Simulation summary

Compound; Symmetry; Theory; Result
Fe2MnGa; Fm-3m, no. 225; AM05; enthalpy of formation -0.11 eV atom⁻¹
strontium lithium nitridoaluminate; P-1, no. 2; HSEsol; volume 11.2 Å3/atom